Computed values

PBEsol predicts that Si: the Si(001) surface with 1 Ge, 4 O and 1 H added, and 1 Si removed, structure ab68f4 has an energy from the start of -0.10 eV.